Calculated properties

compound & case & method & remark & result \\
\hline
bare Cu2O(111) & C atom (bonded to H and 2 C; one of 5 alike) of intact adsorbed aniline, coverage 0.81 per nm² & r2SCAN ΔSCF on r2SCAN+rVV10 geometries & not checked against measurements; another termination may be more stable; the surface is metastable, as it has a lower form; includes a rearrangement of the slab & initial-state part of the C 1s shift (relative to C bonded to H and 2 C in gaseous aniline, a mean over 5 such atoms) 1.53 eV \\
a-InGaO (In:Ga = 3:1) & In atom (bonded to 5 O; 2.57 Å from the defect) at an O vacancy (charge +2; the missing O was bonded to 3 In; nearest metals In at 2.5 Å, In at 2.6 Å, In at 2.9 Å, Ga at 3.1 Å and In at 3.2 Å) & r2SCAN & not checked against measurements; a learned potential made the glass; includes a lasting rearrangement of the glass; without the cell's charged background, about 0.2 eV higher per unit of positive charge; with the core hole its sign may differ & In 1s binding energy shift in the initial-state approximation, relative to the In mean in the pristine film 0.33 eV; initial-state contribution to the In 1s binding energy shift, referenced to the same atom with no defect present 0.05 eV \\
crystalline SiGe (F-43m) containing 6.25 Zn_Si impurities per hundred Si sites (1.5×10²¹ cm⁻³) & ordered alloy, periodic array of neutral dopants, at the undoped r2SCAN lattice, no spin-orbit coupling & r2SCAN & the same calculation in HSE06 missed its lab check & calculated band gap change of the undoped host at the same hole concentration in a jellium background 0.064 eV; optical effective mass for the same hole doping modelled by a uniform neutralising background instead of dopants 0.394 m0; unscreened plasma energy Ep of the host crystal with the same hole density compensated by jellium instead of dopant ions 3.20 eV \\
cubic Y2O3 & substitutional Co impurity at the Y site, on the Y site with 6 O neighbours at a mean 2.28 Å, net spin 3 μB at charge -1 and 2 μB at charge -2, in a metastable form at charge -1 & DD-r2SCAN & a lower electronic state was found; a real capture probably passes through an excited state; one vibration describes it poorly; such barriers missed their lab check, and real ones can be far lower & classical electron capture barrier at charge -1 from the configuration coordinate diagram 0.15 eV; Marcus barrier for conduction-band electron capture by the -1 charge state 0.09 eV \\
a-Si3N4 with NH2 and NH surface densities of 4.3 and 4.3 nm⁻² & band of the rock of NH2 bonded to Si (the higher in wavenumber of 2 such; one mode per cell) at the reacting site before the step N-H* + SiMe3(NMe2) → N-SiMe3* + HNMe2, 1.2 nm² cell & PBEsol & not checked against measurements; one small patch, and a learned potential made the glass & IR intensity per cell with the field normal to the surface 6.4 km/mol \\
a-Si2N2O (1.7 NH2 nm⁻², 3.4 OH nm⁻², 3.4 NH nm⁻²) & etch step (*N)(*O)2Si(OH) + H2O(g) + H2O(g) → (*N)(*O)Si(OH)2 + *OH + H2O(g) (H2O breaking the Si-O back bond, with a second H2O as the proton's relay), at the Si that starts bonded to O at 1.62, O at 1.63, O at 1.63 and N at 1.71 Å, whose 1.63 Å bond breaks, 1.18 nm² cell & RPBE//r2SCAN+rVV10 & not checked against measurements; its edge-sharing tetrahedra may be unusually reactive; one patch of a glass that a learned potential made; one site of one small amorphous model; the surface is metastable, as it has a lower form & ΔE (separated reactants → separated products) 0.57 eV; reaction energy from separated reactants to adsorbed products 0.10 eV \\
a-InZnO (In:Zn = 2:1) & O atom (bonded to 2 In and 2 Zn; 3.83 Å from the defect) at an O vacancy (charge +2; the missing O was bonded to 1 In and 3 Zn; nearest metals Zn at 1.8 Å, Zn at 2.0 Å, In at 2.7 Å, Zn at 2.7 Å and In at 3.3 Å) & LAK on r2SCAN geometries & such values missed their lab check; a learned potential made the glass & C_Q(¹⁷O) -2.74 MHz \\
the aqueous conversion of [MoO(C2H3O2)(OH)2(H2O)2] (distorted octahedral, doublet, ligand bound by 1 carboxyl O) to [MoO(C2H3O2)(OH)2(H2O)] (square pyramidal, doublet, ligand bound by 1 carboxyl O) & balanced by liquid water; ligand, in any protonation state: acetate & PBE0-D3(BJ)/SMD//B3LYP-D4 with no outer waters & not checked against measurements & Gibbs energy change under standard-state conditions at 25 °C -14.4 kJ mol⁻¹ \\